{"formula": "methylated amorphous SiO2 (a model of SiOCH), with 2.8 Si-CH3 and 1.4 OH per nm²", "case": "reaction O-H* + Si2Cl6 → O-SiCl3* + SiHCl3, 1.45 nm² cell", "xc": "HSE06-D3(BJ)//r2SCAN+rVV10", "remark": "r2SCAN+rVV10 missed its lab check on barriers; one patch of a glass that a learned potential made; the slab may have a lower form", "activation barrier (from the adsorbed state) [eV]": 1.58, "transition-state energy (relative to the separated reactants) [eV]": 0.87}
{"formula": "Si(110), with one H on each top Si atom", "case": "reaction Si-H* + aniline → Si-NHPh* + H2, 1.25 nm² cell", "xc": "HSE06-D3(BJ)//r2SCAN+rVV10", "remark": "r2SCAN+rVV10 missed its lab check on barriers", "activation barrier (from the adsorbed state) [eV]": 2.26, "transition-state energy (relative to the separated reactants) [eV]": 1.68}
{"formula": "β-Si3N4 (0001) surface with NH2 and NH densities of 6.0 and 6.0 nm⁻², respectively", "case": "reaction N-H* + SiI4 → N-SiI3* + HI (first ligand exchange), surface supercell of 1.50 nm²", "xc": "r2SCAN+rVV10", "remark": "this method missed its lab check on barriers; a lower path may exist", "activation barrier (from the adsorbed state) [eV]": 1.01, "transition-state energy (relative to the separated reactants) [eV]": 0.51, "reverse barrier (from the adsorbed products) [eV]": 1.30, "overall barrier (largest rise from any state to a later one, desorption included) [eV]": 1.01}
{"formula": "2×1-reconstructed Si(001), otherwise H-terminated", "case": "reaction SiH3CH3(g) → SiH3* + CH3* (dissociative adsorption) at the two atoms of one dimer (bare Ge and bare Ge), surface supercell of 2.36 nm²", "xc": "ωB97M-V//r2SCAN+rVV10 with a CCSD(T) cluster correction", "remark": "r2SCAN+rVV10 missed its lab check on barriers", "activation barrier (from the adsorbed state) [eV]": 1.54, "transition-state energy (relative to the separated reactants) [eV]": 1.04, "reverse barrier [eV]": 2.90, "overall barrier (largest rise from any state to a later one) [eV]": 1.54}